When Al6NP2As3 in Cm is calculated with LDA, the direction-averaged hole mass m_h (harmonic mean) is 0.315 m₀.
When Ta3SbN4O4 in Cm is calculated with LAK, the direction-averaged hole mass m_h (harmonic mean) is 1.209 m₀.